Simulation summary

r2SCAN meta-GGA gives PuPaCa₂O₈ (Cmmm, no. 65) a volume of 14.8 Å³/atom.
r2SCAN meta-GGA gives Au₄PdMn (C2/m, no. 12) a net moment of 0.00 μB/atom.
r2SCAN shifted to the HSE06 gap + SOC gives Mo₄Bi₂BaO₁₆ (C2/c, no. 15) a refractive index at 589 nm (along b) of 2.30, a refractive index at 589 nm (at 20° from c) of 2.31 and a refractive index at 589 nm (at 21° from a) of 2.36.
r2SCAN meta-GGA predicts that SrTi2Pt2 (I4/mmm) has a permittivity at 633 nm (ε1) of 0.95 and a permittivity at 633 nm (ε2) of 17.